First-principles data

[r²SCAN] NaTaW2Si6N12 (space group P6_3/mcm, No. 193), temperature: 300: 4ph scattering rate Γ_4ph normalised by the total rate for heat-carrying modes at 300 K (BTE with r2SCAN force constants) = 6.6 %, mean free path above which phonons carry half of the heat at 300 K (Boltzmann transport, r²SCAN) = 108.0 nm